Simulation summary

Formula & Symmetry & Case & Method & Modulus of rigidity (G) [GPa] & Modulus of elasticity [GPa] & experiment \\
\hline
TcNi & I41/amd & - & r2SCAN & 109 & 290 & - \\
YCoGa3Ge & I4/mmm & - & r2SCAN & 48 & 121 & - \\
Al2TeS2 & I41md & - & r2SCAN & 23 & 55 & - \\
pyrite-type SiN2 & - & - & r2SCAN & 369 & 820 & - \\
ordered Ba0.5Ca0.5ZnGe & P-3m1 & ISPIN = 1 & r2SCAN & 38.7 & 92.4 & - \\
Cu3SiO4 & P4/n & - & r2SCAN+U & 39 & 107 & - \\
Ti4CoBi2 & I4/mcm & - & r2SCAN & 55 & 137 & - \\
HgNb2O6 & C2/m & - & r2SCAN & 37 & 100 & - \\
thallium bismuth sulfide & R-3m & - & r2SCAN & 24 & 61 & - \\
orthorhombic ditungsten carbide & - & - & PBEsol & 180 & 462 & W2C (hexagonal): Young's modulus = 417 GPa \\
Ag2CdSiTe3Se & Cm & - & r2SCAN & 15 & 39 & - \\
Rb3BS3 & P21/c & - & r2SCAN & 8 & 21 & - \\
Sr3MgSb2O9 & P-3m1 & - & r2SCAN & 96 & 236 & - \\
LaPt2Si & Cmcm & - & r2SCAN & 30 & 84 & - \\
Ca3FeRhO6 & R-3c & - & r2SCAN & 68 & 174 & - \\
Hf2GaN & P63/mmc & - & r2SCAN & 111.8 & 276 & - \\
K-phase YSiO2N & C2/c & - & r2SCAN & 69 & 175 & - \\
Fe3B4 & Immm & - & r2SCAN & 163 & 405 & - \\
Ir6Ga3Sn2B2 & P-62m & - & r2SCAN & 94 & 244 & - \\
HfGa3 & I4/mmm & - & r2SCAN & 74.5 & 183 & - \\
MgZr2O5 & Cmcm & - & r2SCAN & 63 & 166 & - \\
langasite-type SNGS & - & - & r2SCAN & 50 & 129 & - \\
MnCuGa & Imma & - & r2SCAN & 78 & 189 & - \\
hexagonal Mg2Ni & - & - & r2SCAN & 32 & 84 & - \\
Fe5CoGa2 & Pbam & - & r2SCAN & 71 & 185 & - \\
L-Mg2NF & - & - & r2SCAN & 79 & 192 & - \\
Tl3BS3 & P21/m & - & r2SCAN+rVV10 & 9 & 23 & - \\
AgAsO2 & P21 & - & r2SCAN & 10.2 & 28.7 & - \\
ZnVP2S6 & C2 & - & r2SCAN+rVV10 & 22 & 56 & - \\
Fe5Rh3 & Im-3m & - & r2SCAN & 105 & 269 & - \\
BaCo5As3 & Cmcm & - & r2SCAN & 61 & 149 & - \\
Sc2Cr2O7 & C2/m & - & r2SCAN+U & 56 & 150 & - \\